Simulation summary

## BN in Fmm2
the single-layer tool (HSE06, on r2SCAN+D3's structure) results
free-standing single-layer band gap calculated with the HSE06 hybrid functional: 5.65 eV

## BaEr$_2$Te$_4$ in Pnma
HSE06 results
remark: 4f levels left out
calculated minimum direct energy gap: 1.34 eV
calculated E$_g$^SOC: 1.11 eV

## CuGeAsTe in I212121, (101) surface
r2SCAN+rVV10 results
surface energy: 0.7 J/m2

## Ag5Sb in Cmmm
r2SCAN+rVV10 results
calculated density: 10.02 g/cc
energy relative to competing phases: 33 meV per atom
cohesion energy: 3.07 eV/atom
D(E$_F$): 0.27 per eV per atom

## V$_3$W$_4$Mo$_4$(100) slab in C2/m
r2SCAN results
surface energy: 3.3 J/m2

## Y$_2$ScN$_3$ in P-3m1
r2SCANh results
magnetic moment: 0.0 Bohr magnetons per atom

## zircon-type ScVO$_4$, Sr substituting for Sc (Sr$_{Sc}$)
r2SCAN, against HSE06's band edges results
donor depth below E$_c$: 3.54 eV
acceptor CTL w.r.t. VBM: 0.62 eV
depth of the defect's deepest level from the nearer band edge: 0.62 eV
peak emission energy E$_{em}$ of the defect: 2.54 eV
classical energy barrier to non-radiative capture at the defect: 1.48 eV

## ZnSiSbP in I2$_1$2$_1$2$_1$
DD-r2SCANH with spin-orbit coupling results
calculated VBM–CBM gap: 1.0 eV

## Mn$_2$Pd$_6$Cu in P4$_2$/mnm
r2SCAN results
formation energy: -0.3 eV/atom

## Mg$_{16}$PS$_{15}$(111) slab in Fmm2
r2SCAN results
surface energy: 0.6 J/m2

## TaPd in P4/nmm
r2SCAN results
shear modulus of elasticity: 78 GPa
E-modulus: 210 GPa

## CaMgNi$_4$ in F-43m
r2SCAN results
calculated density: 5.93 g/cc
energy relative to competing phases: 7 meV per atom
cohesion energy: 3.87 eV/atom
D(E$_F$): 0.71 per eV per atom